Computed values

With HISS, we obtain for O vacancy decorated with 2 H atoms near the amorphous Al2O3/amorphous In3GaZn2O8 interface (distance from interface 1 into the amorphous Al2O3: 0.4 Å) (remark: one site in one model; shallow levels aren't counted; the passivant doesn't stay bonded at the defect) a q for E_VBM ≤ E_F ≤ E_CBM in a-In3GaZn2O8 of 4 e.

Calculations on gaseous Rh(CH2CHCH2)3 (partial pressure 10 Pa in 100 Pa of N2) with unimolecular rate theory on ωB97M-V//PBE0-D3(BJ) (remark: this method missed its lab check on main-group rates; faster routes may be missing) yield a log10 of the total rate of unimolecular breakdown in one step, in s⁻¹, at 100 °C of -7.6, a log10 of the total rate of unimolecular breakdown in one step, in s⁻¹, at 200 °C of -1.8, a log10 of the total rate of unimolecular breakdown in one step, in s⁻¹, at 300 °C of 1.6, a log10 of the total rate of unimolecular breakdown in one step, in s⁻¹, at 400 °C of 3.9 and a thermal decomposition temperature, defined by k = 0.01 s⁻¹ for total one-step unimolecular decomposition of 195 °C.

With r2SCAN + dilute-defect thermodynamics with r2SCAN vibrations, we obtain for interstitial Al in Zr3Al (Pm-3m) (in an open site, not as a dumbbell, lowest such form found) (remark: not checked against measurements) a log10 of the equilibrium defect concentration per lattice site at 400 °C in the stoichiometric crystal of -25.0, a log10 c_eq (per lattice site) at 400 °C, Al-rich by 0.2 at.% of -22.8 and a log10 c_eq (per lattice site) at 400 °C, Zr-rich by 0.2 at.% of -27.2.

Calculations on the etch step CF3I(g) → CF2 (on 1 N) + F (on 1 Si) + I (on 1 Si) (CF3I breaking its C-I bond) on clean β-Si3N4(0001) surface (1.50 nm² slab model) with RPBE//r2SCAN+rVV10 (remark: not checked against measurements; the surface is metastable, as it has a lower form) yield an activation barrier relative to the adsorbed reactants of 1.52 eV, a transition state energy E_TS referenced to the free reactants of 1.10 eV and an E_a (reverse) of 4.62 eV.

With r2SCAN+rVV10, we obtain for the reaction H(g) → H(surface) on TiN(100) + 1.4 H/nm² (adsorbed on the bare surface) (A = 0.71 nm² per surface cell) (remark: not checked against measurements) an average reaction energy from zero to this coverage of -2.22 eV.

Calculations on the removal of one surface atom as TaCl5(g) on bare TaN(100) in the cubic structure following chlorine adsorption, 10.4 × 10¹⁴ cm⁻² Cl added (A = 0.77 nm² per surface cell) with RPBE//r2SCAN+rVV10 (remark: not checked against measurements; a rebuilt layer, which a real surface needn't reach; an upper bound; r2SCAN+rVV10's magnetism here may be an artefact; the slab may be too thin; the starting surface has a lower form) yield a minimum removal energy over the sites sampled, any ligands coming from the surface of 0.29 eV.

Calculations on C on O's site in MgO (Fm-3m) (charge -2, no free-carrier scattering, 1e20 defects/cm³) with r2SCAN + T-matrix and Boltzmann transport (remark: this method missed its lab check on dopants that give free carriers) yield a κ_lat at 300 K with the defects modeled as pure mass disorder of 53.5 W m⁻¹ K⁻¹.

With HISS, we obtain for W on In's site in InGaZnO4 (P2/m) (with its cations ordered, on the In site with 6 O neighbours at a mean 2.19 Å, net spin 0 μB at charge +3 and 1 μB at charge +2) (remark: such values missed their lab check) a PL FWHM (0 K, hole capture, initial charge +2) of 0.38 eV.

Calculations on single Zr atom on free-standing graphene with a six-atom vacancy (one ring removed) whose 6 edge atoms are each terminated by one F with HSE06+rVV10 on r2SCAN+rVV10 geometries (remark: the same calculation in r2SCAN+rVV10 missed its lab check) yield a transition-state energy for penetration relative to the free atom of -1.75 eV and a transition-state energy of through-layer migration, adatom on the pristine layer as reference of 0.26 eV.

Calculations on the Ga_Si-B_Si complex in alpha-quartz silica (P3221) (charge -1, spin 1/2, about C1 symmetry, nucleus: O with 1 B at 1.44 Å and 1 Si at 1.60 Å, 2.31 Å from the atom with the most spin) with DFT-HSE06 yield a ¹⁷O isotropic hyperfine coupling constant of -3.65 MHz, an anisotropic ¹⁷O hyperfine coupling constant b (A∥ = a + 2b) of -11.8 MHz, a quadrupolar coupling constant χ of oxygen-17 of -6.01 MHz, a quadrupolar asymmetry parameter η_Q of 0.43, a net unpaired spin inside the atomic Voronoi polyhedron of 0.063 electrons and a s contribution to the site's PAW-sphere spin magnetisation of 0.001 electrons.

Calculations on Ni_C in diamond (carbon) (charge-state-specific ground-state geometry) with DD-r2SCAN (remark: the spin is unsure) yield a minimum principal component of the elastic dipole tensor for q = 0 (positive = expansive) of 14.4 eV, a second-largest principal component of the elastic dipole tensor for charge state 0 (positive if the defect expands the lattice) of 28.5 eV and a largest eigenvalue of the defect force-dipole tensor at charge 0 (positive when the defect expands the lattice) of 28.5 eV.

Calculations on SiHF3/Mo(111) with detailed balance with unit sticking on r2SCAN+rVV10//rev-vdW-DF2 (remark: the same calculation in rev-vdW-DF2 missed its lab check on binding energies; some starts fell apart, so it may be short-lived) yield a base-10 logarithm of the desorption rate constant in s⁻¹ at 200 °C of 10.5, a base-10 logarithm of the desorption rate constant in s⁻¹ at 300 °C of 11.2 and a base-10 logarithm of the desorption rate constant in s⁻¹ at 400 °C of 11.7.

With r2SCAN+rVV10, we obtain for the reaction SiH2Cl* → SiH* + HCl(g) (elimination from an adsorbed fragment; the group's Cl leaves with one of its own H atoms) at two bonded surface atoms (Ge-SiH2Cl and Ge-H) on otherwise H-terminated Si(110) (lateral cell area of 1.25 nm²) (remark: not checked against measurements) a ΔE‡ of 2.74 eV, a reverse activation barrier measured from the adsorbed final state of 0.04 eV and a max(E_j − E_i) over all states i and later states j of the reaction path, including the desorbed state of 2.98 eV.

Calculations on the reaction HfI2* + Cl* + HI(g) → HfI3* + HCl(g) at a top Hf atom (originally bonded to 4 O and 3 Cl) on chlorinated m-HfO2(-111) with 9.2 Cl/nm² (A = 1.31 nm² per surface cell) with r2SCAN+rVV10 (remark: not checked against measurements; includes the strain of a crowded layer; may include a rearrangement of the surface) yield a reaction energy of the ligand's uptake of 0.12 eV.

With CCSD(T)//ωB97X-D3(BJ), we obtain for gaseous CoBr (name: cobalt monobromide) (remark: not checked against measurements; not a one-electron transition, so may not be a spectrum's first strong band) a VIE of 8.56 eV.

With DFT-HSE06, we obtain for Cd_W in 2H-tungsten diselenide (P63/mmc) a highest stable charge state of 0.00 e and a lower limit of the stable charge states of -2 e.

Calculations on the gas-phase electron-impact dissociative ionization SnOBr2 + e⁻ → Br⁺ + SnOBr + 2e⁻ with r2SCAN-D4//ωB97X-D3(BJ) (remark: not checked against measurements) yield a 0 K thermochemical threshold energy of 14.22 eV.

Calculations on the reaction B-C + NH3 → B-NH2 + H-C of one molecule with one B-C bond in amorphous SiBCN containing 8 atomic percent hydrogen (modeled as Si28B24N54C8H10) (at one representative 1.62 Å B–C bond, attacked B coordinated by 2 N and 1 C, leaving C by 3 B and 1 Si at 104°, 113° and 133° to that bond) with PBE0-D3(BJ) on r2SCAN+rVV10 geometries (remark: not checked against measurements; the glass is a bond-switching model; other bonds change too; this glass's gap and easiest reactions may be those of defects) yield an energy of the pre-reaction complex relative to the gas-phase molecule and the bare glass of -0.99 eV.

Calculations on an N atom (bonded to 4 Ga at 1.90 to 2.01 Å; 5.2 Å from the defect's centre; 0.7 Å into the GaN from the interface at the N face (000-1) of GaN) at an N vacancy (charge -1; 5.9 Å into the GaN from the interface at the N face (000-1) of GaN) in a stack of polar-oriented GaN with SiO2 overlayers with PBEsol ΔSCF on HSE06 geometries (remark: atoms' shifts narrowly missed their lab check; one small model of the interface) yield a N 1s XPS peak shift towards higher binding energy from the mean peak position inside defect-free GaN of -0.42 eV, a N 1s binding energy shift due to initial-state effects, relative to the line averaged over the GaN interior before the defect is introduced of -0.58 eV and a contribution of final-state effects to the nitrogen 1s XPS peak shift from the mean position inside the GaN without the defect of 0.16 eV.

Calculations on W substituting for one Si atom 4.2 Å beneath the Ru/Si-terminated (110) surface of CsCl-type RuSi with BEEF-vdW on rescaled rev-vdW-DF2 geometries (remark: the same calculation in rev-vdW-DF2 missed its lab check on pure metals) yield a substitution energy of W for Si relative to bulk W and bulk Si of 2.14 eV.

Calculations on the Σ33 [1-10](441) symmetrical tilt grain boundary in face-centered cubic copper with DFT-r2SCAN (remark: a lower structure may exist; may depend on the cell's size) yield a distance from the center of the largest interstitial hole to the nearest nucleus of 2.03 Å.

Calculations on orthorhombic lanthanum nickel carbide (Amm2) (r2SCAN-optimized geometry with lattice parameters a < b < c) with LAK + Boltzmann transport with a constant mean free path (remark: the same calculation in r2SCAN missed its lab check; so anisotropic that a polycrystal's value can lie far from the mean) yield an apparent carrier conc. n_Hall at 295 K (from magnitude of avg. R_H) of 7.19 ×10²² cm⁻³ and a Hall mobility per nanometre of carrier mean free path (T = 295 K) of 0.503 cm²/Vs.

Calculations on Cl on O's site in amorphous In-Ga oxide (In:Ga = 1:1) with DD-PBE0 (remark: a learned potential made the glass; not checked against measurements; some of its traps are shallow in r2SCAN, and may ionise in a larger cell) yield a std. dev. of the charge-state transition level ε(+1/-1) over sites of 0.38 eV.

Calculations on the reaction Si-N + NH3 → Si-NH2 + H-N of one molecule with one Si-N bond in amorphous SiOCN with 11% H (modelled as Si40O40N18C10H14) (at one 1.75 Å bond picked for a low transition state and for a low product, with the attacked Si bonded to 2 O and 2 N, and the leaving N to 3 Si at angles of 125° and 126° to the bond, with the molecule beside it, before it reacts) with r2SCAN+rVV10 (remark: the glass is a bond-switching model) yield a net charge on the attacked Si by Bader partitioning of 3.18 e, an atoms-in-molecules (AIM) net charge of the leaving nitrogen of -2.29 e, a Bader charge q of the N from the incoming molecule of -1.21 e and a QTAIM charge of the transferred H atom of 0.41 e.